{"compound": "ScTi2B2N2", "space_group": "R-3m, no. 166", "method": "DFT-r2SCAN", "ρ_calc [g/cc]": 4.73, "decomposition energy (negative if stable) [meV/atom]": 20, "atomisation energy per atom [eV per atom]": 6.69, "total DOS at the Fermi energy [per eV per atom]": 0.22}
{"compound": "Li5AsO5", "space_group": "C2/m, no. 12", "method": "DFT-r2SCAN", "ΔEf [eV per atom]": -1.96}
{"compound": "NaLiCa4Sb2O2", "space_group": "P-4m2", "method": "r2SCAN+rVV10", "calculated E_gap [eV]": 1.45}
{"compound": "Ag2InGaTe4", "space_group": "I-4", "system": "temperature: 900, bands: hse06, carriers: holes, doping: 19", "method": "strained cells' levels (r2SCAN, without spin-orbit coupling)", "deformation potential constant for holes [eV]": 2.7}
{"compound": "ScZr4B4C3", "space_group": "P-3m1", "method": "r2SCAN, at 300 K with vibrations", "r2SCAN volume at 300 K including vibrational effects [A^3/atom]": 11.80}
{"compound": "Ba6PbO8", "space_group": "Fm-3m, no. 225", "method": "DFT-HSE06", "calculated Eg (direct) [eV]": 2.36}
{"compound": "LaIr2B2", "space_group": "Fddd", "method": "SCAN", "ρ_calc [g/cc]": 11.98, "total DOS at the Fermi energy [per eV per atom]": 0.39}
{"compound": "Li4MgPtS4", "space_group": "C2/m, no. 12", "method": "HSEsol", "εs": 9.9}
{"compound": "Al2GeTe", "space_group": "I-42d", "system": "temperature: 300", "method": "Boltzmann equation in r2SCAN", "directionally averaged lattice contribution to the thermal conductivity at 300 K (DFT, r2SCAN) [W/(m·K)]": 22.4, "smallest principal value of the lattice thermal conductivity tensor at 300 K from the Boltzmann transport equation with r²SCAN [W/(m·K)]": 21.44, "κL,max/κL,min at 300 K (r2SCAN, BTE)": 1.06, "mean relative spectral width of the phonon modes at 300 K from Boltzmann transport theory at the r²SCAN level [%]": 0.70, "relative coherence contribution to the lattice thermal conductivity at 300 K (BTE, r2SCAN) [%]": 1.00}
{"compound": "Ba2AuSn16", "space_group": "R-3m, no. 166", "method": "DFT-r2SCAN", "ΔEf [eV per atom]": -0.21}
{"compound": "YCuZnAsP", "space_group": "P3m1, no. 156", "system": "temperature: 900, bands: hse06, carriers: electrons, doping: 19", "method": "strained cells' levels (r2SCAN, without spin-orbit coupling)", "conduction-band deformation potential [eV]": 1.5}
{"compound": "ordered W0.5Mo0.5Tc (110) surface", "space_group": "Fm-3m, no. 225", "method": "DFT-r2SCAN", "surface energy per unit area [J m-2]": 2.85}